Simulation summary

| crystal | symmetry | method | result |
|---|---|---|---|
| SrPtZn | P4/nmm, #129 | GGA-PBEsol | lowest zone-center optical phonon frequency (negative if imaginary) 66.79 cm⁻¹; phonon-limited basal-plane resistivity at 300 K 10.73 μΩ·cm; c-axis electron-phonon resistivity at 300 K 46.44 μΩ·cm; λep 0.132; conduction-electron mean free path at 300 K 20.20 nm |
| RbCdInBr6 | P312, #149 | r²SCAN | lowest zone-center optical phonon frequency (negative if imaginary) 36.25 cm⁻¹; orientationally averaged electronic relative permittivity εr,∞ 3.032; isotropically averaged refractive index n(λ → ∞) 1.741; optical anisotropy Δn (ne − no) -0.147 |